First-principles data

HSE06 hybrid DFT run on barium praseodymium indium selenide (Ba2PrInSe5) in Cmc21 finished: average effective mass of the heavier carrier (HSE06) = 0.883 m_e
HSE06 hybrid DFT run on radium praseodymium indium telluride (Ra2PrInTe5) in Cmc21, carriers: both finished: average effective mass of the heavier carrier (HSE06) = 0.66 m_e